CePd2Al7In (space group Cm); PBEsol; average distance between Al and its 7 nearest neighbours: 2.729 Å; average distance between In and its 7 nearest neighbours: 2.780 Å
La2Pt8Cu2Al3Ga (space group Pm); r2SCAN; average distance between Al and its 7 nearest neighbours: 2.593 Å; average distance between Ga and its 7 nearest neighbours: 2.618 Å